{"compound": "BaSrAu₃Pb₄As", "space_group": "Pmm2", "method": "r²SCAN", "density [g/cm³]": 9.954, "mean distance to the nearest neighbour [Å]": 2.975, "lattice constant a [Å]": 5.090, "lattice constant b [Å]": 5.129, "lattice constant c [Å]": 10.99, "mean distance from the Pb site to its first shell of neighbours [Å]": 2.882}
{"compound": "Sr₂LuInTe₄", "space_group": "Cmmm", "system": "ordered, space group P2/m, 62% unlike pairs", "method": "PBEsol", "energy relative to the P2/m order with 46% unlike pairs [meV/atom]": -47.05}